Simulation summary

monoclinic Sr2GaSn3 [Cm] by DFT-r2SCAN → zz component of the Ga electric-field-gradient tensor in its principal axis system 3.50 ×10²¹ V/m², EFG asymmetry (Ga) 0.98, magnitude of the Ga quadrupole coupling constant 14.5 MHz, frequency of the uppermost Ga NQR line 8.31 MHz
tetragonal La3YAl4 [P4/mmm] by DFT-r2SCAN (remark: metallic, and in good metals electrons carry most of the heat) → ratio of bulk to shear moduli (K/G) 1.65, vl 4.52 km/s, transverse sound velocity 2.62 km/s, Debye sound velocity vD 2.90 km/s, TD 290 K, minimum phonon thermal conductivity 0.61 W/mK
monoclinic C7H13NO4 [Pc] by r²SCAN+rVV10 → ΔHf -0.41 eV per atom
triclinic Ca2Cr3O8 [P-1] by r²SCAN+U → bandgap pressure coefficient αP -6.5 meV/GPa, calculated change in band gap per unit volumetric strain 0.90 eV, calculated slope of the minimum direct gap vs. ln(V/V0) 0.13 eV, fractional change in magnetic moment per fractional change in volume 0.45, bulk modulus of elasticity 139 GPa
YNiPd [Imma] by DFT-r2SCAN → yttrium 4d density of states at the Fermi energy per eV per yttrium atom 0.44, nickel 3d density of states at the Fermi energy per eV per nickel atom 0.42, palladium 4d density of states at the Fermi energy per eV per palladium atom 0.15
orthorhombic Rb2CuCoF6 [Cmmm] by r²SCAN+U → largest magnetic moment from the spin density integrated over an atomic sphere 2.60 Bohr magnetons
tetragonal SrCoP [P4/nmm] by r²SCAN+rVV10 → L* 70, CIELAB a* 3, b* value 2, C* 4
monoclinic YAcFe2O6 [Cm] by r²SCAN+U → electron DOS effective mass 16 m_e, effective conduction band density of states (300 K) 1.6e+21 cm^-3, energy offset of the next same-spin conduction band 0.02 eV, hole effective mass mh* 1.0 m_e, hole density-of-states effective mass 1.7 m_e, NV (300 K) 5.5e+19 cm^-3
monoclinic Ag5In2F12 [C2/m] by DFT-r2SCAN → occupation n_4d per Ag atom 9.8, DOS-weighted average of E − E_VBM over occupied Ag 4d states -1.61 eV, occupation n_5s per In atom 0.4, DOS-weighted average of E − E_VBM over occupied In 5s states -6.99 eV, occupation n_5p per In atom 0.5, DOS-weighted average of E − E_VBM over occupied In 5p states -5.35 eV
rhombohedral TiNb2Se4S2 [R3m] by r²SCAN+rVV10 → total magnetic moment per atom 0.19 Bohr magnetons per atom
tetragonal La2IrPtZn [P4/nmm] by DFT-r2SCAN (remark: metallic, and in good metals electrons carry most of the heat) → ratio of bulk to shear moduli (K/G) 3.07, vl 3.28 km/s, transverse sound velocity 1.56 km/s, Debye sound velocity vD 1.76 km/s, TD 182 K, minimum phonon thermal conductivity 0.43 W/mK
tetragonal Ti4GaAl5 [P4/m] by DFT-r2SCAN → occupation n_3d per Ti atom 3.0, Ti 3d-band center vs. EF (occupied states) -1.47 eV, occupation n_4s per Ga atom 1.1, Ga 4s-band center vs. EF (occupied states) -6.56 eV, occupation n_4p per Ga atom 2.2, Ga 4p-band center vs. EF (occupied states) -3.75 eV